compound	space group	case	functional	net spin magnetization integrated over the cell [Bohr magnetons]	maximum atom-resolved spin moment [Bohr magnetons]
Li4Ca3Si2N6	C2/m, monoclinic	neutral vacant N site (VN) (4-fold site), 30 atoms per supercell	PBEsol	1	0.075